optB88-vdW//rev-vdW-DF2 gives the decomposition of surface-bound MoF6 to surface-bound MoF5 and F on Mo(110) already carrying 7.1 F adatoms per nm² (slab area 1.12 × 10⁻¹⁴ cm² per cell) (remark: this method puts whole depositions too far uphill; the layer rearranges into a higher form than its reference, and a lower one may exist; an adsorbed state may be short-lived; it may split as it lands) a reaction energy (each species adsorbed separately) of -1.47 eV.

r2SCAN+rVV10 predicts that the reaction RuO4 → RuO3* + O* at a full inhibitor layer of bis(dimethylamino)dimethylsilane (bound by SiMe2(NMe2)2 → SiC6H17N2* + ½ H2; 1.9 per nm²), less one molecule per cell, on clean Ru(0001) (1.57 nm² of surface per supercell) (remark: not checked against measurements) has a reaction energy (from the separated reactants to the adsorbed products) of -5.88 eV.